First-principles data

1. zinc fluoborate (P-3): r2SCAN+rVV10 crystal density 3.15 g/cm^3, energy relative to competing phases -21 meV/atom, E_coh 4.89 eV per atom
2. PtCuAl (Pnma): DFT (r2SCAN) bulk modulus B 183 GPa
3. Ba2Cd(CN)6 (C2): DFT (r2SCAN) crystal density 2.79 g/cm^3, energy relative to competing phases 368 meV/atom, E_coh 5.44 eV per atom
4. Ba2Zn3As2O2 (I4/mmm): hybrid DFT (HSE06) calculated band gap 1.05 eV